According to LDA, Mg-doped wurtzite ZnO with Mg on 16.7% of cation sites ((0001) film at -1% biaxial strain, one quasi-random Zn40Mg8O48 cell, uniform polarization reversal through the layered hexagonal structure) (remark: not checked against measurements) has a polarisation switching barrier of 297.3 meV per formula unit and an E_reversed − E_initial (dopants fixed in place) of -0.1 meV per formula unit.
At the PBEsol level, wurtzite AlN with Sc on 41.7% of the cation sites, with the dopants filling adjacent basal planes in turn (stress-free, Al28Sc20N48 cell, lowest unconstrained path found for polarization reversal in 48 formula units) (remark: not checked against measurements; its saddle is one of uniform reversal) shows a polarisation switching barrier of 31.8 meV per formula unit.
According to r2SCAN, polar orthorhombic Hf0.25Zr0.75O2 with Ce substituting for 3.12% of the cations (stress-free, one quasi-random Zr24Hf7CeO64 cell, uniform polarization reversal with oxygen crossing the cation planes, through Pbcm) (remark: not checked against measurements) has a polarisation switching barrier of 149.3 meV per formula unit, an E_reversed − E_initial (dopants fixed in place) of -0.2 meV per formula unit and a spontaneous polarization Ps (half the switched charge along c) of 68.8 μC/cm2.
At the PBEsol level, polar orthorhombic Hf0.5Zr0.5O2 with Ce substituting for 6.25% of the cations ((001) film at 0% biaxial strain, one quasi-random Hf15Zr15Ce2O64 cell, uniform polarization reversal through the tetragonal structure) (remark: not checked against measurements) shows a polarisation switching barrier of 49.3 meV per formula unit, an E_reversed − E_initial (dopants fixed in place) of 2.7 meV per formula unit and a spontaneous polarization Ps (half the switched charge along c) of 51.6 μC/cm2.
According to PBEsol, wurtzite AlN with Zn on 12.5% of the cation sites and Hf on 12.5% of the cation sites (stress-free, one quasi-random Al36Zn6Hf6N48 cell, uniform polarization reversal through the layered hexagonal structure) (remark: not checked against measurements) has a polarisation switching barrier of 135.7 meV per formula unit, an E_reversed − E_initial (dopants fixed in place) of -7.6 meV per formula unit and a spontaneous polarization Ps (half the switched charge along c) of 120.7 μC/cm2.
According to r2SCAN+rVV10, Al,Nb-codoped polar orthorhombic HfO2 (Pca2₁) with 12.5% Al and 12.5% Nb on the cation sites (stress-free, one quasi-random Hf24Al4Nb4O64 cell, uniform polarization reversal with the polar and spacer layers swapping roles) (remark: not checked against measurements) has a polarisation switching barrier of 19.5 meV per formula unit, an E_reversed − E_initial (dopants fixed in place) of 7.9 meV per formula unit and a spontaneous polarization Ps (half the switched charge along c) of 36.8 μC/cm2.
At the HSE06 on r2SCAN+rVV10 geometries level, B-doped wurtzite Al0.75Sc0.25N with B on 4.17% of cation sites (stress-free, one quasi-random Al34Sc12B2N48 cell, lowest unconstrained path found for polarization reversal in 48 formula units) (remark: not checked against measurements) shows a polarisation switching barrier of 59.1 meV per formula unit.
At the RPA@r2SCAN on r2SCAN+rVV10 geometries level, polar orthorhombic HfO2 (space group Pca2₁) ((001) film at -3% biaxial strain, uniform polarization reversal through the tetragonal structure) (remark: not checked against measurements) shows a polarisation switching barrier of 85.5 meV per formula unit.